Simulation summary

With DD-r²SCAN, we obtain for a Ga–Au defect pair (Ga_{Si}–Au_{Si}) in Si (net spin 1 μB at charge -1 and 0 μB at charge -2) a (2-/-) defect level above the top of the valence band of 1.11 eV and a (2-/-) defect level below the bottom of the conduction band of 0.04 eV.

Calculations on the recoil ejection of HfF from the surface of fluorinated monoclinic HfO2(-111), with 18.3 F per nm², then modified (O replaced by 2 F: 2.3 per nm²) (kick along the outward normal to the group HfF as a whole, which has 4 Hf-F and 1 Hf-O bonds to the surface and whose Hf lies 2.01 Å below the highest atom, 1.31 nm² cell at 0 K, one trajectory after a recoil of 11.92 eV, the departing fragment being the kicked atoms with any ligands that hung on them, less any that have broken away) with r²SCAN molecular dynamics yield a F_restore on the departing fragment, t = 15.87 fs of 6.55 eV/Å, a F_restore on the departing fragment, t = 35.54 fs of 7.78 eV/Å, a F_restore on the departing fragment, t = 59.54 fs of 4.21 eV/Å, a F_restore on the departing fragment, t = 92.54 fs of 0.42 eV/Å, a F_restore on the departing fragment, t = 131.54 fs of 0.00 eV/Å and a F_restore on the departing fragment, t = 170.54 fs of 1.24 eV/Å.

Calculations on Cl_{i} migration in Ti in P63/mmc (at the highest saddle for diffusion in three dimensions, Cl next to 6 Ti, host Ti displaced off the lattice sites) with DFT-r2SCAN yield a lower Cl vibrational frequency ħω normal to the jump path in a rigid host lattice of 28 meV and a higher vibrational energy ħω of Cl perpendicular to the migration path (host atoms fixed) of 56 meV.

Calculations on an isolated Al adatom on V(110) with transition-state theory on r²SCAN+rVV10 with PBEsol's prefactor (remark: this method missed its lab check on barriers; the slab's magnetism may be an artefact; only a scale, as the barrier is under 3 kT) yield a single-path hopping rate in the most favorable direction at 250 °C of 2.4e+11 s⁻¹ and a single-path hopping rate in the most favorable direction at 400 °C of 4.2e+11 s⁻¹.

Calculations on the band of the antisymmetric C-H stretch of CH3 bonded to three Ru (4 modes per cell) at the reacting site before the step AlMe2* → AlMe* + Me* (earlier: AlMe3 monomer dissociates at its bond to Me) on adsorbate-free Ru(0001) (1.0 nm² cell) with rev-vdW-DF2 (remark: one Me had left the Al atom beforehand, which the equation doesn't show; other bonds also changed, which the equation doesn't show) yield a ⟨d⟩ of the stretching bonds of 1.126 Å.

With r²SCAN molecular dynamics, we obtain for the recoil ejection of MoO from the surface of Mo(110), with half a layer of O in threefold hollows (2×1), then modified (added F: 7.2 per nm²) (kick along the outward normal to the group MoO as a whole with ligands that it shared with its neighbours, which has 10 Mo-Mo, 1 Mo-F, 1 Mo-O and 2 O-Mo bonds to the surface and whose Mo lies 1.42 Å below the highest atom, 1.12 nm² cell at 0 K, one trajectory after a recoil of 15.35 eV, the departing fragment being the kicked atoms with any ligands that hung on them, less any that have broken away) a magnetic moment within the departing fragment's atomic spheres at 106.93 fs of 3.65 μB, a magnetic moment within the departing fragment's atomic spheres at 135.6 fs of 3.70 μB, a magnetic moment within the departing fragment's atomic spheres at 167.26 fs of 4.02 μB and a magnetic moment within the departing fragment's atomic spheres at 206.31 fs of 3.79 μB.

With ωB97M-V//ωB97X-D3(BJ), we obtain for the gas-phase reaction Ru(C2H5)Cp(CO)2 + Si(NH2)(OSiH3)3 → Ru(NHSi(OSiH3)3)Cp(CO)2 + C2H6 (second reactant: a molecular model of an amino group on oxide; surface modeled: silicon oxynitride) (remark: not checked against measurements) a ΔH of reaction at 298 K of -12.1 kJ mol⁻¹, a Gibbs free energy of reaction at 100 °C and 1 bar of 10.6 kJ mol⁻¹, a Gibbs free energy of reaction at 200 °C and 1 bar of 17.4 kJ mol⁻¹, a Gibbs free energy of reaction at 300 °C and 1 bar of 24.3 kJ mol⁻¹ and a Gibbs free energy of reaction at 400 °C and 1 bar of 31.3 kJ mol⁻¹.

With ωB97M-V//r²SCAN+rVV10, we obtain for the reaction Zr* + 4 F* + HCl(g) → Zr vacancy + ZrF3Cl(g) + HF(g) at a top Zr atom (originally bonded to 6 F; already out on the surface, 6.4 Å from its lattice site) on fluorinated monoclinic ZrO2(-111), with 18.0 F per nm² (in a rebuilt form of the surface, 1.33 nm² cell) (remark: r2SCAN+rVV10 missed its lab check on which materials etch; the surface has many rebuilt forms, and lower ones may exist; the surface is metastable, as it has a lower form) a net reaction energy per atom removed of 2.75 eV.